AlNbO4 [I-4m2], started as I-4m2 / GGA-PBEsol / orientationally averaged effective hole mass (harmonic average) 2.576 mₑ / Voigt–Reuss–Hill shear modulus 66.33 GPa / polycrystalline Young's modulus (Hill) 177.6 GPa / elastic stiffness coefficient c11 359.9 GPa / elastic stiffness coefficient c12 120.6 GPa
Fr₂Na₃I₅ [C2/m] / GGA-PBEsol / orientationally averaged effective hole mass (harmonic average) 0.955 mₑ
Ca₂CdP₂ [P3m1] / r²SCAN / orientationally averaged effective hole mass (harmonic average) 0.419 mₑ
YAlCO [P6₃mc] / DFT-LDA / orientationally averaged effective hole mass (harmonic average) 0.660 mₑ
PbZn3SSe3 [P3m1] / vdW-DF2 / orientationally averaged effective hole mass (harmonic average) 0.436 mₑ
ScBN₂ [R3m] / r²SCAN / orientationally averaged effective hole mass (harmonic average) 0.651 mₑ
Pb₃Bi₂S₆ [R-3m] / rVV10 / orientationally averaged effective hole mass (harmonic average) 0.437 mₑ / Voigt–Reuss–Hill shear modulus 25.42 GPa / polycrystalline Young's modulus (Hill) 64.18 GPa / elastic stiffness coefficient c11 90.60 GPa / elastic stiffness coefficient c12 27.70 GPa
NaMg₂AlS₄ [I-42m] / LMBJ (remark: doubtful) / orientationally averaged effective hole mass (harmonic average) 2.598 mₑ
Li2InAlSe4 [I-4] / r²SCAN / orientationally averaged effective hole mass (harmonic average) 0.659 mₑ
CsBiTe₂ [R-3m] / DFT-LDA (remark: doubtful) / orientationally averaged effective hole mass (harmonic average) 0.502 mₑ
ScAgS₂ [C2] / vdW-DF3-opt1 / orientationally averaged effective hole mass (harmonic average) 0.607 mₑ
MgMoO4 [Cmcm] / optPBE-vdW / orientationally averaged effective hole mass (harmonic average) 1.458 mₑ / Voigt–Reuss–Hill shear modulus 41.34 GPa / polycrystalline Young's modulus (Hill) 101.5 GPa / ν_H 0.227 / speed of sound (longitudinal, polycrystalline) 5.556 km s⁻¹